Computed values

| compound | case | theory | remark | log10 of the uptake rate ratio, surface-oxidized W versus SiO2, 150 °C |
|---|---|---|---|---|
| amorphous WO3 with 4.1 OH per nm² (a model of tungsten's native oxide) versus amorphous SiO2 with 4.1 OH per nm² | initial uptake of tricarbonyl(trimethylenemethane)ruthenium after the inhibitor (dimethylamino)trimethylsilane (100 Pa; a layer with a one-molecule gap in each cell wherever it stays), precursor at 10 Pa | transition-state theory on rev-vdW-DF2//r2SCAN+rVV10 (no better than guessing on published processes) | this method missed its lab check on sticking probabilities; first steps on ideal surfaces, not a film's selectivity; one patch of a glass that a learned potential made; the reference surface relaxed to a lower form; the slab has a lower form; this approach missed its lab check on selectivity; uptake on SiO2 is rough; uptake on oxidised W is rough | 2.4 |